We ran PBEsol on NaSb (P4/mmm) (in the unit cell of NaPb) (remark: without LO-TO splitting) and found that its ω_max(Γ) is 151 cm-1. We ran PBE on Ge₄S₅Se₂Te (Cm) and found that its mean atomic volume is 23 A^3/atom.